B2 CoTi, (110) surface plane, 12.7 Å slab by PBE → mean nearest-neighbour distance 2.517 angstrom, distance between the top and bottom atomic planes of the slab 10.65 angstrom, shortest interatomic contact 2.380 angstrom
PtPdS4 [P2/m], sheet, 1 layer by rev-vdW-DF2 → mean nearest-neighbour distance 2.394 angstrom, thickness between the outermost atoms 2.514 angstrom, a 3.535 angstrom, lattice parameter b 6.122 angstrom
orthorhombic W2Co2BAs [Pmn21], (100) surface plane, 6.8 Å slab by PBEsol → mean nearest-neighbour distance 2.142 angstrom, distance between the top and bottom atomic planes of the slab 5.692 angstrom, shortest interatomic contact 1.934 angstrom
TiNbO4 [Cmmm], (010) surface, 13.6 Å film by PBE → mean nearest-neighbour distance 1.961 angstrom, distance between the top and bottom atomic planes of the slab 12.97 angstrom, shortest interatomic contact 1.826 angstrom